First-principles data

With PET-OMAD-S (machine-learned potential), we obtain for Tl2SCl6 [Fm-3m] (remark: without LO-TO splitting) a highest zone-center phonon frequency of 341 cm⁻¹. Calculations on Cu3Pt [R-3m, No. 166] (on the lattice of Cu3Ni) with GGA-PBEsol yield a density of states within about 0.2 eV of the Fermi level of 0.373 states/eV per atom and a mean Fermi velocity of 7.506 10⁵ m/s. With GGA-PBEsol, we obtain for MgSn4Se5 [C2/m, No. 12] a shear modulus (Hill average) of 27.92 GPa, a Young's modulus (Hill average) of 71.58 GPa, a Poisson's ratio (Hill average) of 0.282, a longitudinal speed of sound in a polycrystal of 3.965 km/s, a transverse speed of sound in a polycrystal of 2.185 km/s and an elastic Debye temperature of 246.7 K. With PET-MAD-S 1.6 (machine-learned potential), we obtain for Ta3Nb3Cd3Ag [Amm2] a shear modulus (Hill average) of 50.28 GPa, a Young's modulus (Hill average) of 133.3 GPa, a highest zone-centre vibration of the computed cell of 189.6 cm⁻¹, an energy of mixing from Ta6Cd3Ag and Nb6Cd3Ag in the Amm2 structure of -5.001 meV/atom, a Poisson's ratio (Hill average) of 0.325 and a longitudinal speed of sound in a polycrystal of 4.152 km/s.